Simulation summary

Crystal; Functional; Remark; E_m of the Al vacancy along [11̄0] [eV]; E_m of the Al vacancy along [221̄] [eV]; Aluminum self-interstitial migration barrier, [11̄0] direction [eV]; Aluminum self-interstitial migration barrier, [221̄] direction [eV]
self-diffusion along the Σ9 (114) symmetric [11̄0] tilt boundary of an fcc Al bicrystal; GGA-PBEsol; the same calculation in r2SCAN missed its lab check; 0.25; 0.60; 0.00; 2.09